{"compound": "PtKF₆ (11-20)", "space_group": "R-3", "system": "3.7-Å-thick slab", "method": "LDA", "density of states N(E) averaged over approximately E_F ± 0.2 eV [states/eV per atom]": 1.667}
{"compound": "CuAu₅", "system": "film with its surfaces parallel to the (010) planes, ~8 Å thick ({11-20} of the parent hexagonal lattice), outermost Au replaced by Pd", "method": "optPBE-vdW", "density of states N(E) averaged over approximately E_F ± 0.2 eV [states/eV per atom]": 0.417}
{"compound": "CaPdAuGa2", "space_group": "P4/nmm", "system": "(100) surface, 8.4 Å film", "method": "GGA-PBEsol", "remark": "doubtful", "density of states N(E) averaged over approximately E_F ± 0.2 eV [states/eV per atom]": 0.645}
{"compound": "V2Pt3Zn", "space_group": "P4/mmm", "system": "(110) surface, 5.8 Å film", "method": "BEEF-vdW", "density of states N(E) averaged over approximately E_F ± 0.2 eV [states/eV per atom]": 0.904}